Simulation summary

Compound	Symmetry	System	Method	Lowest optical phonon at the zone centre (negative if imaginary) [cm⁻¹]
barium hexafluorozirconate (BaZrF6)	Cmme, #67	(001) biaxial strain, ε = +1.5%	PET-OMat-S (machine-learned potential)	51.95